Compound  System  Theory  Remark  Result
gas-phase reaction SiH2Cl2 + HCl → SiHCl3 + H2  -  PW6B95-D3(BJ)//ωB97X-D3(BJ)  -  molar reaction enthalpy ΔrH at T = 298 K -83.5 kJ mol⁻¹
the gas-phase reaction dmbd → CH3C(CH2)C(CH2)CH2 + H  dmbd: 2,3-dimethylbutadiene  CCSD(T)//PBE0-D3(BJ)  not checked against measurements  enthalpy change for the reaction at 298 K 379.4 kJ mol⁻¹
gas-phase reaction Ru(iPr-amd)2(CO)2 + NH3 → Ru(NH2)(iPr-amd)(CO)2 + HiPr-amd  iPr-amd: N,N'-diisopropylacetamidinato  r2SCAN-D4//PBE0-D3(BJ)  not checked against measurements  ΔH(298 K) of reaction 124.2 kJ mol⁻¹
gas-phase reaction SiH3Cl → SiH3 + Cl  -  rev-vdW-DF2//PBE0-D3(BJ)  not checked against measurements  enthalpy change for the reaction at 298 K 442.8 kJ mol⁻¹
the gas-phase reaction Ti(MeCp)Et3 → Ti(MeCp)HEt2 + C2H4  -  ωB97M(2)//PBE0-D3(BJ)  not checked against measurements  ΔH(298 K) of reaction 115.9 kJ mol⁻¹
gas-phase protolysis Pt(MeCp)(CH3)3 + N2H4 → Pt(NH2NH)(MeCp)(CH3)2 + CH4  -  r2SCAN-D4//ωB97X-D3(BJ)  the same calculation in ωB97M-V missed its lab check on transition metals' reaction enthalpies  molar reaction enthalpy ΔrH at T = 298 K -21.9 kJ mol⁻¹
gas-phase reaction Ir(CH2CHCH2)(CO)3 → Ir(CO)3 + CH2CHCH2  -  CCSD(T)//PBE0-D3(BJ)  not checked against measurements; the program warned about an electronic state  enthalpy change for the reaction at 298 K 276.8 kJ mol⁻¹
gas-phase reaction CF2CCHC(CF2)OH → CF2CCC(CF2)OH + H  -  r2SCAN-D4//PBE0-D3(BJ)  not checked against measurements  enthalpy change for the reaction at 298 K 356.9 kJ mol⁻¹
protolysis reaction Al(CH3)2Cl(g) + HN(CH3)2(g) → Al(N(CH3)2)(CH3)2(g) + HCl(g)  -  PBE0-D3(BJ)//ωB97X-D3(BJ)  -  molar reaction enthalpy ΔrH at T = 298 K 76.1 kJ mol⁻¹
gas-phase reaction MoOBr3 + H2 → Mo(O)HBr2 + HBr  -  ωB97M(2)//PBE0-D3(BJ)  not checked against measurements  ΔH(298 K) of reaction 96.2 kJ mol⁻¹
gas-phase reaction PtCl2(CO)2 + HCOOH → Pt(HCOO)Cl(CO)2 + HCl  -  ωB97M-V//ωB97X-D3(BJ)  this method missed its lab check on transition metals' reaction enthalpies  molar reaction enthalpy ΔrH at T = 298 K 31.7 kJ mol⁻¹; Gibbs free energy of reaction at 100 °C and 1 bar 42.6 kJ mol⁻¹; Gibbs free energy of reaction at 200 °C and 1 bar 45.6 kJ mol⁻¹; Gibbs free energy of reaction at 300 °C and 1 bar 48.5 kJ mol⁻¹; Gibbs free energy of reaction at 400 °C and 1 bar 51.3 kJ mol⁻¹
gas-phase reaction InH2(OiPr) → InH + iPrOH  -  ωB97M-V//PBE0-D3(BJ)  not checked against measurements  ΔH(298 K) of reaction 43.2 kJ mol⁻¹; ΔGr at 298 K and 1 bar 2 kJ mol⁻¹; ΔGr at 500 K and 1 bar -27 kJ mol⁻¹; ΔGr at 700 K and 1 bar -55 kJ mol⁻¹
gas-phase protolysis MoH2Cp2 + HCOOH → MoH(HCOO)Cp2 + H2  -  PW6B95-D3(BJ)//ωB97X-D3(BJ)  the same calculation in ωB97M-V missed its lab check on transition metals' reaction enthalpies  molar reaction enthalpy ΔrH at T = 298 K -20.1 kJ mol⁻¹
the gas-phase reaction CH3C(CH2)OH → CH2C(CH2)OH + H  -  RPBE//PBE0-D3(BJ)  not checked against measurements  enthalpy change for the reaction at 298 K 348.4 kJ mol⁻¹
gas-phase reaction CH3CH(CH3)CH2CH(CH3)CH3 → CH3CH(CH3)CH2CHCH3 + CH3  -  CCSD(T)//PBE0-D3(BJ)  not checked against measurements  enthalpy change for the reaction at 298 K 364.5 kJ mol⁻¹
gas-phase reaction WBr5 + H2 → WHBr4 + HBr  -  ωB97M(2)//PBE0-D3(BJ)  not checked against measurements; spin-orbit coupling is treated only roughly  ΔH(298 K) of reaction 82.6 kJ mol⁻¹
the gas-phase protolysis Mo(CH2CHCH2)Cp(CO)2 + CH3OH → Mo(CH3O)Cp(CO)2 + CH3CHCH2  -  ωB97M-V//ωB97X-D3(BJ)  this method missed its lab check on transition metals' reaction enthalpies  molar reaction enthalpy ΔrH at T = 298 K 49.5 kJ mol⁻¹; Gibbs free energy of reaction at 100 °C and 1 bar 38.2 kJ mol⁻¹; Gibbs free energy of reaction at 200 °C and 1 bar 35.5 kJ mol⁻¹; Gibbs free energy of reaction at 300 °C and 1 bar 32.9 kJ mol⁻¹; Gibbs free energy of reaction at 400 °C and 1 bar 30.3 kJ mol⁻¹
the gas-phase ligand exchange NbF5 + BH3 → NbHF4 + BH2F  -  CCSD(T)//ωB97X-D3(BJ)  not checked against measurements  molar reaction enthalpy ΔrH at T = 298 K 12.1 kJ mol⁻¹
gas-phase reaction SiCl3(OMe) → SiHCl3 + HCHO  -  ωB97M(2)//PBE0-D3(BJ)  not checked against measurements  ΔH(298 K) of reaction 197.4 kJ mol⁻¹
WCl5 + SiHCl3 → W(SiCl3)Cl4 + HCl (silylation, gas phase)  -  PBE0-D3(BJ)//ωB97X-D3(BJ)  not checked against measurements; strong spin-orbit coupling is left out  molar reaction enthalpy ΔrH at T = 298 K 69.7 kJ mol⁻¹
gas-phase reaction Fe(acac)3 + HF → FeF(acac)2 + Hacac  acac: acetylacetonato  ωB97M(2)//PBE0-D3(BJ)  not checked against measurements; a ground state's spin is unsure  ΔH(298 K) of reaction 14.5 kJ mol⁻¹
gas-phase reaction Si(iBu)4 → SiH(iBu)3 + Me2C=CH2  -  r2SCAN-D4//PBE0-D3(BJ)  not checked against measurements  ΔH(298 K) of reaction 105.0 kJ mol⁻¹
gas-phase reaction Sc(MeCp)3 → Sc(MeCp)2 + MeCp  -  rev-vdW-DF2//PBE0-D3(BJ)  not checked against measurements  enthalpy change for the reaction at 298 K 283.1 kJ mol⁻¹
gas-phase reaction SiH3(NMe2) → SiH2 + HNMe2  -  PBE0-D3(BJ)  not checked against measurements  ΔH(298 K) of reaction 280.6 kJ mol⁻¹; reaction entropy ΔSr (298 K, 1 bar) 152 J/(mol K)